Relaxed structures from a DFT study of F on S's site in free-standing monolayer MoSSe (Janus 2H)

They can include metastable forms and reference structures, such as a clean host or a free molecule. Learned potentials proposed many of the starting structures, and made any amorphous part.

A slab (FMo36S35Se36, charge +2, net moment 1 μB), relaxed in r2SCAN+rVV10:
108
Lattice="19.4219 0 0 -9.7109 16.8198 0 0 0 19" pbc="T T F"
Se 0.002 1.87 7.861
Se 3.238 1.889 7.894
Se 6.472 1.873 7.922
Se 9.71 1.871 7.926
Se 12.95 1.874 7.918
Se 16.187 1.889 7.889
Se -1.635 4.662 7.89
Se 1.636 4.663 7.893
Se 4.859 4.674 7.922
Se 8.092 4.673 7.927
Se 11.328 4.673 7.925
Se 14.562 4.674 7.918
Se -3.241 7.471 7.919
Se 0 7.469 7.911
Se 3.24 7.471 7.921
Se 6.475 7.474 7.928
Se 9.71 7.474 7.928
Se 12.945 7.475 7.925
Se -4.859 10.277 7.926
Se -1.621 10.276 7.924
Se 1.62 10.276 7.924
Se 4.858 10.277 7.926
Se 8.093 10.276 7.926
Se 11.328 10.277 7.926
Se -6.479 13.081 7.921
Se -3.242 13.082 7.925
Se -0.001 13.082 7.926
Se 3.241 13.082 7.923
Se 6.48 13.08 7.92
Se 9.711 13.076 7.919
Se -8.107 15.875 7.893
Se -4.861 15.888 7.913
Se -1.621 15.888 7.925
Se 1.621 15.888 7.923
Se 4.862 15.888 7.91
Se 8.112 15.874 7.889
Mo 0.001 0.01 9.558
Mo 3.209 0.017 9.585
Mo 6.463 0.006 9.612
Mo 9.711 0.003 9.617
Mo 12.96 0.006 9.608
Mo 16.216 0.017 9.58
Mo -1.61 2.799 9.558
Mo 1.612 2.8 9.559
Mo 4.845 2.804 9.612
Mo 8.088 2.805 9.618
Mo 11.334 2.805 9.616
Mo 14.579 2.804 9.607
Mo -0.001 5.573 9.583
Mo 3.232 5.596 9.612
Mo 6.472 5.605 9.62
Mo 9.711 5.606 9.62
Mo 12.949 5.605 9.617
Mo 16.189 5.595 9.608
Mo -1.619 8.397 9.61
Mo 1.618 8.397 9.61
Mo 4.856 8.405 9.618
Mo 8.092 8.409 9.621
Mo 11.328 8.409 9.62
Mo 14.565 8.405 9.617
Mo -3.241 11.21 9.617
Mo 0 11.208 9.616
Mo 3.24 11.212 9.617
Mo 6.478 11.215 9.617
Mo 9.71 11.214 9.619
Mo 12.943 11.215 9.618
Mo -4.867 14.023 9.612
Mo -1.623 14.019 9.617
Mo 1.623 14.019 9.616
Mo 4.868 14.023 9.609
Mo 8.1 14.026 9.609
Mo 11.323 14.025 9.61
F 0.003 1.87 10.765
S 3.193 1.878 11.107
S 6.462 1.871 11.133
S 9.712 1.871 11.134
S 12.962 1.871 11.129
S 16.231 1.875 11.104
S -1.603 4.629 11.105
S 1.601 4.629 11.107
S 4.849 4.668 11.136
S 8.09 4.671 11.139
S 11.332 4.671 11.137
S 14.573 4.668 11.132
S -0.001 7.441 11.117
S -3.234 7.462 11.13
S 3.232 7.464 11.132
S 6.472 7.473 11.139
S 9.711 7.474 11.139
S 12.949 7.473 11.137
S -4.859 10.276 11.135
S -1.62 10.267 11.13
S 1.619 10.268 11.13
S 4.858 10.278 11.135
S 8.093 10.28 11.138
S 11.328 10.28 11.138
S -6.484 13.091 11.132
S -3.247 13.086 11.131
S 0 13.082 11.13
S 3.247 13.088 11.129
S 6.483 13.092 11.13
S 9.71 13.089 11.134
S -8.122 15.921 11.105
S -4.885 15.902 11.12
S -1.627 15.891 11.131
S 1.629 15.891 11.129
S 4.888 15.904 11.115
S 8.123 15.922 11.104

A slab (FMo36S35Se36, charge +1), relaxed in r2SCAN+rVV10:
108
Lattice="19.4219 0 0 -9.7109 16.8198 0 0 0 19" pbc="T T F"
Se 0.002 1.869 7.862
Se 3.239 1.888 7.892
Se 6.473 1.873 7.916
Se 9.711 1.871 7.918
Se 12.95 1.874 7.914
Se 16.187 1.889 7.89
Se -1.635 4.663 7.89
Se 1.636 4.663 7.891
Se 4.86 4.675 7.917
Se 8.094 4.674 7.921
Se 11.329 4.674 7.92
Se 14.562 4.674 7.917
Se -3.241 7.471 7.914
Se 0 7.469 7.906
Se 3.241 7.472 7.914
Se 6.476 7.475 7.92
Se 9.711 7.475 7.922
Se 12.945 7.475 7.92
Se -4.858 10.277 7.917
Se -1.62 10.275 7.912
Se 1.62 10.276 7.912
Se 4.858 10.277 7.917
Se 8.094 10.276 7.92
Se 11.328 10.276 7.92
Se -6.479 13.08 7.915
Se -3.241 13.082 7.913
Se -0.001 13.082 7.912
Se 3.241 13.082 7.912
Se 6.48 13.08 7.914
Se 9.712 13.076 7.916
Se -8.108 15.875 7.892
Se -4.86 15.887 7.907
Se -1.62 15.888 7.914
Se 1.621 15.888 7.912
Se 4.862 15.888 7.905
Se 8.111 15.875 7.89
Mo 0.001 0.009 9.558
Mo 3.212 0.016 9.581
Mo 6.466 0.005 9.603
Mo 9.711 0.001 9.605
Mo 12.958 0.004 9.601
Mo 16.214 0.016 9.579
Mo -1.61 2.799 9.558
Mo 1.613 2.799 9.558
Mo 4.847 2.804 9.607
Mo 8.09 2.805 9.61
Mo 11.333 2.804 9.609
Mo 14.578 2.804 9.605
Mo -3.233 5.597 9.606
Mo 0 5.575 9.58
Mo 3.233 5.598 9.606
Mo 6.474 5.606 9.613
Mo 9.711 5.606 9.614
Mo 12.948 5.606 9.612
Mo -1.619 8.399 9.601
Mo 1.619 8.4 9.601
Mo 4.856 8.406 9.609
Mo 8.093 8.409 9.613
Mo 11.329 8.409 9.613
Mo 14.566 8.406 9.609
Mo -3.239 11.211 9.605
Mo 0 11.209 9.602
Mo 3.239 11.212 9.604
Mo 6.478 11.214 9.609
Mo 9.711 11.213 9.612
Mo 12.945 11.214 9.61
Mo -8.098 14.024 9.606
Mo -4.864 14.021 9.603
Mo -1.622 14.018 9.603
Mo 1.622 14.018 9.602
Mo 4.865 14.021 9.601
Mo 8.099 14.024 9.605
F 0.004 1.869 10.769
S 3.197 1.877 11.106
S 6.466 1.869 11.13
S 9.712 1.868 11.132
S 12.958 1.869 11.127
S 16.229 1.875 11.105
S -1.603 4.632 11.105
S 1.604 4.632 11.105
S 4.852 4.67 11.133
S 8.092 4.671 11.137
S 11.331 4.67 11.136
S 14.571 4.669 11.132
S 0 7.446 11.115
S -3.233 7.467 11.128
S 3.233 7.468 11.128
S 6.473 7.475 11.137
S 9.711 7.475 11.138
S 12.949 7.475 11.136
S -4.855 10.278 11.131
S -1.618 10.271 11.125
S 1.618 10.272 11.125
S 4.856 10.279 11.131
S 8.092 10.28 11.136
S 11.33 10.28 11.136
S -6.479 13.089 11.129
S -3.243 13.085 11.126
S 0 13.081 11.124
S 3.243 13.086 11.124
S 6.48 13.089 11.127
S 9.711 13.086 11.132
S -8.119 15.919 11.104
S -4.88 15.9 11.116
S -1.624 15.888 11.126
S 1.626 15.887 11.125
S 4.883 15.9 11.113
S 8.121 15.919 11.105

A slab (FMo36S35Se36, net moment 1 μB), relaxed in r2SCAN+rVV10:
108
Lattice="19.4219 0 0 -9.7109 16.8198 0 0 0 19" pbc="T T F"
Se 16.132 1.854 7.839
Se -1.632 4.726 7.839
Se -0.016 1.878 7.918
Se 3.235 1.884 7.918
Se 6.471 1.872 7.928
Se 9.701 1.869 7.924
Se 12.924 1.865 7.905
Se 1.633 4.645 7.93
Se 4.853 4.675 7.943
Se 8.084 4.676 7.936
Se 11.316 4.676 7.92
Se 14.55 4.681 7.896
Se -3.245 7.499 7.905
Se 0.009 7.475 7.924
Se 3.239 7.465 7.947
Se 6.47 7.477 7.948
Se 9.702 7.48 7.938
Se 12.938 7.485 7.92
Se -4.86 10.287 7.924
Se -1.615 10.283 7.924
Se 1.624 10.276 7.938
Se 8.089 10.281 7.948
Se 11.322 10.284 7.936
Se -6.478 13.082 7.928
Se -3.237 13.083 7.925
Se 0.003 13.08 7.93
Se 3.242 13.078 7.938
Se 6.483 13.085 7.947
Se 9.707 13.082 7.943
Se -8.106 15.879 7.918
Se -4.855 15.885 7.919
Se -1.619 15.885 7.925
Se 1.617 15.88 7.924
Se 4.861 15.878 7.924
Se 8.123 15.886 7.93
Se 4.858 10.277 7.95
Mo 17.72 2.852 9.471
Mo 0.028 0.01 9.609
Mo 3.228 0.005 9.602
Mo 6.471 0.001 9.614
Mo 9.71 0 9.615
Mo 12.948 0.005 9.606
Mo 16.203 0.016 9.596
Mo 1.623 2.773 9.609
Mo 4.855 2.799 9.625
Mo 8.089 2.803 9.621
Mo 11.324 2.804 9.609
Mo 14.556 2.799 9.574
Mo -3.238 5.618 9.574
Mo -0.006 5.583 9.595
Mo 3.228 5.591 9.637
Mo 6.471 5.605 9.635
Mo 9.708 5.607 9.623
Mo 12.942 5.61 9.601
Mo -4.859 8.414 9.608
Mo -1.623 8.408 9.606
Mo 1.616 8.404 9.627
Mo 4.853 8.405 9.64
Mo 8.09 8.411 9.636
Mo 11.327 8.412 9.622
Mo -6.475 11.216 9.621
Mo -3.237 11.214 9.615
Mo 0 11.212 9.622
Mo 3.237 11.213 9.634
Mo 6.477 11.217 9.639
Mo 9.711 11.216 9.635
Mo -8.089 14.019 9.624
Mo -4.857 14.018 9.614
Mo -1.619 14.017 9.617
Mo 1.62 14.018 9.622
Mo 4.859 14.021 9.627
Mo 8.102 14.032 9.637
F 0.257 1.718 10.892
S 3.228 1.862 11.135
S 6.474 1.863 11.143
S 9.713 1.868 11.138
S 12.956 1.876 11.122
S 16.22 1.896 11.085
S -1.625 4.629 11.085
S 1.583 4.628 11.132
S 8.095 4.668 11.15
S 11.335 4.671 11.134
S 14.574 4.668 11.1
S -3.239 7.465 11.122
S -0.011 7.452 11.128
S 12.952 7.471 11.134
S -4.854 10.277 11.138
S -1.622 10.272 11.137
S 11.334 10.279 11.15
S -6.469 13.084 11.143
S -3.239 13.083 11.138
S -0.002 13.083 11.142
S -8.09 15.896 11.135
S -4.864 15.89 11.132
S -1.62 15.886 11.138
S 1.623 15.892 11.137
S 4.87 15.906 11.128
S 8.113 15.937 11.132
S 4.852 4.662 11.156
S 3.227 7.464 11.156
S 6.473 7.472 11.161
S 9.715 7.473 11.15
S 1.612 10.275 11.15
S 4.853 10.28 11.16
S 8.095 10.281 11.161
S 3.237 13.089 11.15
S 6.478 13.096 11.156
S 9.717 13.09 11.156

A slab (FMo36S35Se36, charge -1, net moment 2 μB), relaxed in r2SCAN+rVV10:
108
Lattice="19.4219 0 0 -9.7109 16.8198 0 0 0 19" pbc="T T F"
Se 16.139 1.847 7.844
Se -1.623 4.722 7.844
Se 0.001 1.867 7.929
Se 3.244 1.876 7.92
Se 6.472 1.872 7.93
Se 9.705 1.867 7.927
Se 12.929 1.861 7.908
Se 1.637 4.663 7.917
Se 4.857 4.677 7.941
Se 8.088 4.675 7.937
Se 11.323 4.674 7.922
Se 14.56 4.676 7.902
Se -3.24 7.496 7.907
Se 0.009 7.478 7.924
Se 3.241 7.473 7.942
Se 6.473 7.478 7.946
Se 9.707 7.478 7.938
Se 12.944 7.481 7.922
Se -4.858 10.285 7.926
Se -1.614 10.284 7.923
Se 1.623 10.279 7.935
Se 4.857 10.277 7.945
Se 8.09 10.279 7.946
Se 11.325 10.282 7.937
Se -6.479 13.083 7.93
Se -3.234 13.081 7.925
Se 0.003 13.08 7.929
Se 3.238 13.077 7.935
Se 6.477 13.079 7.942
Se 9.707 13.08 7.94
Se -8.094 15.88 7.921
Se -4.85 15.883 7.919
Se -1.616 15.883 7.925
Se 1.615 15.878 7.923
Se 4.855 15.874 7.924
Se 8.106 15.873 7.916
Mo 17.718 2.852 9.48
Mo 3.247 -0.001 9.605
Mo 16.194 0.006 9.597
Mo 1.649 2.823 9.606
Mo 4.857 2.806 9.625
Mo 8.093 2.803 9.62
Mo 11.328 2.802 9.61
Mo 14.562 2.791 9.578
Mo -3.228 5.617 9.577
Mo 0 5.592 9.597
Mo 3.229 5.604 9.63
Mo 6.474 5.607 9.632
Mo 9.713 5.605 9.623
Mo 12.949 5.606 9.602
Mo -4.855 8.412 9.61
Mo -1.618 8.413 9.606
Mo 1.618 8.411 9.624
Mo 4.855 8.41 9.636
Mo 8.093 8.41 9.633
Mo 11.332 8.41 9.622
Mo -6.473 11.214 9.62
Mo -3.233 11.213 9.615
Mo 0 11.212 9.62
Mo 3.235 11.213 9.629
Mo 6.473 11.213 9.636
Mo 9.71 11.214 9.631
Mo -8.093 14.016 9.623
Mo -4.849 14.018 9.614
Mo -1.616 14.015 9.616
Mo 1.619 14.016 9.619
Mo 4.853 14.015 9.623
Mo 8.089 14.025 9.63
Mo -3.235 16.812 9.614
Mo 0.002 16.816 9.615
Mo 3.233 16.817 9.606
Mo 9.701 16.784 9.605
F 0.267 1.715 10.856
S 3.235 1.868 11.13
S 6.477 1.862 11.139
S 9.715 1.866 11.137
S 12.958 1.869 11.122
S 16.222 1.885 11.09
S -1.615 4.63 11.09
S 1.592 4.655 11.14
S 4.851 4.67 11.149
S 8.096 4.668 11.147
S 11.34 4.669 11.134
S 14.582 4.663 11.099
S -3.233 7.466 11.122
S -0.008 7.461 11.126
S 9.718 7.472 11.148
S 12.956 7.469 11.134
S -4.851 10.277 11.137
S -1.619 10.274 11.137
S 1.613 10.278 11.148
S 11.335 10.279 11.146
S -6.467 13.084 11.139
S -3.234 13.081 11.137
S -0.001 13.082 11.141
S 3.234 13.086 11.148
S 9.711 13.09 11.147
S -8.094 15.892 11.125
S -4.855 15.886 11.134
S -1.616 15.883 11.138
S 1.622 15.887 11.137
S 4.862 15.898 11.126
S 8.09 15.915 11.142
S 3.229 7.473 11.152
S 6.475 7.474 11.156
S 4.851 10.281 11.156
S 8.094 10.28 11.156
S 6.471 13.089 11.152

A slab (FMo36S35Se36, charge -1), relaxed in r2SCAN+rVV10:
108
Lattice="19.4219 0 0 -9.7109 16.8198 0 0 0 19" pbc="T T F"
Se 3.302 1.854 7.821
Se 1.637 4.731 7.824
Se 0 1.869 7.929
Se 6.504 1.863 7.901
Se 9.722 1.867 7.931
Se 12.949 1.868 7.94
Se 16.193 1.878 7.949
Se 4.878 4.685 7.886
Se 8.112 4.677 7.925
Se -0.011 7.475 7.926
Se 3.247 7.502 7.902
Se 6.488 7.489 7.925
Se 1.612 10.284 7.929
Se 4.859 10.288 7.932
Se -0.007 13.076 7.938
Se 3.233 13.081 7.934
Se 6.474 13.083 7.94
Se -4.858 15.874 7.923
Se -1.615 15.875 7.928
Se 1.617 15.88 7.933
Se 4.851 15.882 7.932
Se -1.628 4.625 7.958
Se 11.344 4.676 7.952
Se 14.576 4.67 7.965
Se -3.235 7.451 7.971
Se 9.724 7.483 7.952
Se 12.956 7.476 7.969
Se -4.86 10.276 7.971
Se -1.629 10.272 7.952
Se 8.103 10.289 7.953
Se 11.334 10.286 7.969
Se -6.494 13.096 7.971
Se -3.247 13.075 7.952
Se 9.714 13.092 7.966
Se -8.137 15.901 7.957
Se 8.106 15.888 7.95
Mo 1.7 2.843 9.421
Mo 3.239 0.036 9.588
Mo 6.476 0.002 9.605
Mo 4.87 2.799 9.56
Mo 8.098 2.802 9.611
Mo 11.329 2.797 9.632
Mo 14.554 2.794 9.642
Mo 0.029 5.587 9.591
Mo 3.241 5.619 9.561
Mo 6.482 5.611 9.6
Mo 9.716 5.606 9.633
Mo -1.611 8.401 9.641
Mo 1.622 8.408 9.607
Mo 4.857 8.413 9.612
Mo 8.095 8.414 9.633
Mo -3.236 11.213 9.649
Mo -0.001 11.21 9.63
Mo 3.233 11.212 9.622
Mo 6.469 11.215 9.632
Mo -4.857 14.027 9.64
Mo -1.621 14.016 9.63
Mo 1.614 14.013 9.624
Mo 4.848 14.014 9.626
Mo 8.079 14.01 9.643
Mo -0.002 16.816 9.621
Mo 3.232 16.814 9.626
Mo 6.462 16.813 9.625
Mo 19.374 0.043 9.654
Mo 17.813 2.742 9.654
Mo 12.955 5.602 9.654
Mo 16.198 5.577 9.662
Mo -4.849 8.403 9.66
Mo 11.333 8.412 9.654
Mo -6.477 11.222 9.66
Mo 9.711 11.222 9.654
Mo 11.311 14.043 9.662
F -0.432 1.624 11.056
S 3.183 1.912 11.071
S 6.46 1.873 11.12
S 9.702 1.864 11.145
S -1.552 4.624 11.148
S 1.63 4.598 11.069
S 4.845 4.665 11.088
S 8.083 4.668 11.137
S 0.021 7.446 11.131
S 3.234 7.458 11.121
S 6.466 7.468 11.137
S 1.62 10.267 11.142
S 4.847 10.272 11.146
S 3.23 13.077 11.147
S -4.868 15.917 11.129
S -1.626 15.891 11.142
S 1.612 15.881 11.146
S -8.098 15.97 11.147
S 12.936 1.855 11.158
S 16.168 1.851 11.156
S 11.325 4.663 11.161
S 14.571 4.655 11.178
S -3.218 7.458 11.173
S 9.705 7.472 11.162
S 12.951 7.471 11.179
S -4.851 10.281 11.178
S -1.609 10.273 11.163
S 8.083 10.279 11.162
S 11.327 10.284 11.179
S -6.479 13.108 11.172
S -3.236 13.092 11.163
S -0.001 13.08 11.151
S 6.456 13.078 11.159
S 9.699 13.096 11.179
S 4.847 15.88 11.151
S 8.071 15.881 11.156

A slab (FMo36S35Se36, charge -1, net moment 2 μB), relaxed in HSE06:
108
Lattice="19.289 0 0 -9.6445 16.7047 0 0 0 19" pbc="T T F"
Se 16.031 1.83 7.849
Se -1.606 4.689 7.849
Se 0.016 1.845 7.944
Se 12.84 1.847 7.907
Se 3.222 1.859 7.936
Se 6.428 1.859 7.931
Se 9.638 1.855 7.925
Se 1.628 4.644 7.917
Se 4.822 4.647 7.942
Se 8.032 4.644 7.936
Se 11.245 4.641 7.92
Se 14.462 4.643 7.903
Se -3.217 7.445 7.907
Se 0.009 7.429 7.929
Se 3.219 7.429 7.942
Se 6.427 7.428 7.944
Se 9.64 7.428 7.936
Se 12.855 7.43 7.92
Se -4.825 10.216 7.925
Se -1.604 10.214 7.924
Se 1.61 10.21 7.935
Se 4.821 10.209 7.945
Se 8.033 10.21 7.944
Se 11.246 10.213 7.936
Se -6.434 12.995 7.93
Se -3.213 12.993 7.926
Se 0.001 12.991 7.929
Se 3.213 12.988 7.935
Se 6.426 12.986 7.943
Se 9.639 12.992 7.942
Se -8.037 15.775 7.937
Se -4.816 15.774 7.922
Se -1.606 15.775 7.926
Se 1.603 15.77 7.924
Se 4.82 15.766 7.929
Se 8.039 15.754 7.915
Mo 17.601 2.83 9.476
Mo 12.852 -0.001 9.6
Mo 1.643 2.84 9.614
Mo 4.832 2.789 9.619
Mo 8.039 2.783 9.612
Mo 11.25 2.783 9.6
Mo 14.459 2.77 9.57
Mo -3.206 5.581 9.57
Mo 0.005 5.56 9.598
Mo 3.207 5.578 9.625
Mo 6.43 5.573 9.623
Mo 9.646 5.568 9.612
Mo 12.859 5.569 9.593
Mo -4.822 8.355 9.6
Mo -1.611 8.357 9.6
Mo 1.608 8.359 9.618
Mo 4.821 8.356 9.627
Mo 8.037 8.353 9.623
Mo 11.253 8.353 9.612
Mo -6.428 11.137 9.612
Mo -3.213 11.137 9.607
Mo -0.001 11.138 9.613
Mo 3.21 11.138 9.622
Mo 6.426 11.135 9.627
Mo 9.641 11.136 9.623
Mo -4.816 13.92 9.609
Mo -1.606 13.92 9.609
Mo 1.605 13.92 9.613
Mo 4.815 13.916 9.617
Mo 8.023 13.923 9.626
Mo 11.253 13.913 9.618
Mo 9.6 16.646 9.613
Mo -6.404 16.696 9.611
Mo -3.209 16.699 9.609
Mo 0 16.702 9.607
Mo 6.435 16.703 9.598
F 0.317 1.678 10.854
S 3.226 1.86 11.12
S 6.437 1.851 11.127
S 9.649 1.854 11.122
S 12.867 1.858 11.109
S 16.105 1.874 11.077
S -1.608 4.602 11.077
S 4.82 4.643 11.134
S 8.042 4.638 11.13
S 11.262 4.638 11.117
S 14.481 4.632 11.084
S 1.589 4.653 11.148
S -3.213 7.416 11.109
S -0.009 7.418 11.116
S 3.209 7.432 11.14
S 6.431 7.426 11.141
S 9.651 7.422 11.13
S 12.867 7.418 11.117
S -4.819 10.206 11.122
S -1.61 10.206 11.123
S 1.6 10.211 11.135
S 4.816 10.211 11.141
S 8.037 10.208 11.141
S 11.256 10.207 11.13
S -6.423 12.991 11.127
S -3.212 12.99 11.125
S -0.003 12.993 11.128
S 3.208 12.996 11.135
S 6.419 12.993 11.14
S 9.642 12.996 11.133
S -8.038 15.772 11.115
S -4.81 15.771 11.129
S -1.603 15.774 11.125
S 1.608 15.779 11.123
S 4.82 15.786 11.116
S 8.01 15.784 11.151

A slab (FMo36S35Se36, charge -1), relaxed in HSE06:
108
Lattice="19.289 0 0 -9.6445 16.7047 0 0 0 19" pbc="T T F"
Se 3.287 1.834 7.827
Se 1.622 4.708 7.831
Se 6.463 1.849 7.907
Se -0.003 1.856 7.945
Se 9.656 1.854 7.939
Se 12.861 1.856 7.95
Se 8.057 4.645 7.932
Se 4.845 4.653 7.893
Se -0.013 7.424 7.936
Se 6.444 7.439 7.932
Se 3.224 7.454 7.908
Se 1.6 10.214 7.937
Se 4.826 10.219 7.939
Se -0.008 12.987 7.947
Se 3.21 12.992 7.941
Se 6.43 12.994 7.95
Se -4.825 15.764 7.933
Se -1.604 15.766 7.936
Se 1.606 15.772 7.941
Se 4.817 15.773 7.942
Se 16.082 1.865 7.964
Se -1.618 4.591 7.974
Se 11.267 4.645 7.96
Se 14.477 4.639 7.976
Se -3.214 7.401 7.981
Se 9.659 7.433 7.96
Se 12.867 7.425 7.978
Se -4.827 10.206 7.981
Se -1.618 10.201 7.962
Se 8.048 10.22 7.96
Se 11.257 10.216 7.978
Se -6.45 13.006 7.981
Se -3.225 12.985 7.961
Se 9.649 13.003 7.975
Se -8.085 15.794 7.973
Se 8.049 15.78 7.964
Mo 1.696 2.827 9.416
Mo 3.219 0.031 9.591
Mo 6.433 0.002 9.605
Mo 4.841 2.78 9.558
Mo 8.043 2.783 9.61
Mo 11.252 2.779 9.632
Mo 14.454 2.776 9.646
Mo 0.025 5.552 9.596
Mo 3.221 5.584 9.559
Mo 6.438 5.573 9.598
Mo 9.65 5.569 9.632
Mo -1.601 8.345 9.643
Mo 1.611 8.352 9.607
Mo 4.824 8.357 9.61
Mo 8.04 8.357 9.632
Mo -0.001 11.134 9.631
Mo 3.211 11.136 9.621
Mo 6.425 11.139 9.632
Mo -4.824 13.929 9.641
Mo -1.609 13.92 9.63
Mo 1.603 13.917 9.624
Mo 4.814 13.918 9.627
Mo 8.023 13.914 9.645
Mo -0.001 16.701 9.62
Mo 3.209 16.699 9.627
Mo 6.414 16.696 9.631
Mo 19.235 0.037 9.662
Mo 17.682 2.722 9.664
Mo 16.087 5.542 9.666
Mo 12.866 5.565 9.655
Mo -4.817 8.346 9.662
Mo 11.255 8.355 9.655
Mo -6.432 11.145 9.661
Mo -3.215 11.136 9.651
Mo 9.645 11.145 9.655
Mo -8.054 13.947 9.665
F -0.446 1.605 11.057
S 3.168 1.902 11.063
S 6.416 1.862 11.112
S 9.636 1.852 11.137
S -1.542 4.599 11.145
S 1.625 4.569 11.06
S 4.812 4.634 11.078
S 8.027 4.637 11.128
S 0.022 7.398 11.126
S 3.214 7.408 11.113
S 6.422 7.417 11.128
S 1.61 10.197 11.135
S 4.814 10.202 11.137
S -0.001 12.991 11.144
S 3.207 12.987 11.14
S -4.831 15.809 11.124
S -1.614 15.784 11.135
S 1.6 15.772 11.14
S 4.809 15.769 11.147
S -8.038 15.859 11.141
S 12.845 1.843 11.152
S 16.048 1.837 11.155
S 11.246 4.632 11.154
S 14.469 4.625 11.173
S -3.198 7.41 11.169
S 9.638 7.421 11.155
S 12.861 7.421 11.173
S -4.818 10.211 11.172
S -1.598 10.204 11.157
S 8.028 10.208 11.154
S 11.249 10.213 11.173
S -6.434 13.017 11.168
S -3.214 13.003 11.156
S 6.411 12.987 11.152
S 9.633 13.005 11.173
S 8.008 15.765 11.155

A slab (FMo36S35Se36, charge -1), relaxed in HSE06:
108
Lattice="19.289 0 0 -9.6445 16.7047 0 0 0 19" pbc="T T F"
Se 16.03 1.828 7.847
Se -1.605 4.69 7.847
Se 0.018 1.843 7.948
Se 12.839 1.846 7.907
Se 3.223 1.859 7.937
Se 6.429 1.859 7.932
Se 9.638 1.854 7.926
Se 1.629 4.642 7.919
Se 4.823 4.647 7.943
Se 8.033 4.643 7.937
Se 11.245 4.641 7.921
Se 14.462 4.643 7.903
Se -3.217 7.446 7.907
Se 0.01 7.428 7.932
Se 3.219 7.429 7.944
Se 6.428 7.428 7.945
Se 9.64 7.428 7.937
Se 12.855 7.43 7.921
Se -4.824 10.216 7.926
Se -1.603 10.214 7.926
Se 1.61 10.21 7.937
Se 4.821 10.208 7.946
Se 8.033 10.21 7.945
Se 11.247 10.213 7.936
Se -6.434 12.995 7.932
Se -3.212 12.992 7.928
Se 0.001 12.991 7.932
Se 3.213 12.987 7.937
Se 6.426 12.985 7.944
Se 9.639 12.992 7.944
Se -8.035 15.776 7.938
Se -4.815 15.774 7.923
Se -1.606 15.774 7.928
Se 1.603 15.769 7.926
Se 4.82 15.765 7.931
Se 8.04 15.754 7.916
Mo 17.599 2.83 9.473
Mo 12.852 -0.001 9.601
Mo 1.646 2.838 9.616
Mo 4.833 2.789 9.62
Mo 8.04 2.783 9.613
Mo 11.251 2.782 9.601
Mo 14.459 2.769 9.569
Mo -3.206 5.581 9.569
Mo 0.006 5.558 9.6
Mo 3.208 5.578 9.627
Mo 6.431 5.572 9.624
Mo 9.646 5.568 9.613
Mo 12.86 5.568 9.593
Mo -4.821 8.355 9.601
Mo -1.61 8.357 9.601
Mo 1.609 8.358 9.62
Mo 4.822 8.355 9.629
Mo 8.038 8.353 9.625
Mo 11.254 8.353 9.613
Mo -6.428 11.137 9.613
Mo -3.212 11.136 9.609
Mo -0.001 11.137 9.615
Mo 3.211 11.138 9.624
Mo 6.426 11.134 9.629
Mo 9.641 11.136 9.624
Mo -4.815 13.919 9.61
Mo -1.605 13.919 9.611
Mo 1.605 13.919 9.615
Mo 4.815 13.915 9.619
Mo 8.023 13.923 9.627
Mo 11.253 13.913 9.618
Mo 9.6 16.645 9.616
Mo -6.403 16.698 9.612
Mo -3.209 16.699 9.61
Mo 0.001 16.702 9.609
Mo 6.437 16.702 9.6
F 0.328 1.674 10.857
S 3.229 1.859 11.122
S 6.438 1.851 11.128
S 9.65 1.854 11.123
S 12.868 1.858 11.109
S 16.107 1.873 11.076
S -1.607 4.6 11.076
S 4.821 4.643 11.135
S 8.043 4.638 11.131
S 11.263 4.637 11.117
S 14.482 4.631 11.083
S 1.591 4.651 11.148
S -3.213 7.415 11.109
S -0.008 7.417 11.117
S 3.21 7.431 11.142
S 6.431 7.425 11.142
S 9.652 7.421 11.131
S 12.867 7.417 11.117
S -4.818 10.205 11.123
S -1.61 10.205 11.125
S 1.601 10.21 11.137
S 4.817 10.211 11.143
S 8.038 10.208 11.142
S 11.257 10.207 11.131
S -6.423 12.991 11.128
S -3.211 12.99 11.126
S -0.002 12.993 11.13
S 3.208 12.996 11.137
S 6.419 12.992 11.142
S 9.642 12.996 11.134
S -8.036 15.772 11.116
S -4.81 15.771 11.131
S -1.603 15.774 11.127
S 1.608 15.779 11.125
S 4.821 15.786 11.117
S 8.01 15.784 11.153
